DFT results

According to BLYP, cobalt diantimonide (I4/mcm, #140) has a mean density of states in a window of roughly ±0.2 eV centred on EF of 0.952 states/eV per atom.